Simulation summary

Task: estimate the DFT (r2SCAN) result for K2Ba3Nb2Re2O13 in Cmcm.
Answer: V/N 13.7 Å³/atom

Task: estimate the DFT (r2SCAN) result for V4CrMg2Cu2NaO16 in C2/m.
Answer: V/N 11.1 Å³/atom

Task: estimate the DFT (r2SCAN) result for Ta5Re2Os8Al5 in I4/m.
Answer: V/N 14.9 Å³/atom

Task: estimate the DFT (r2SCAN) result for the cobalt nickel germanide CoNi2Ge2 in P21/m.
Answer: V/N 12.5 Å³/atom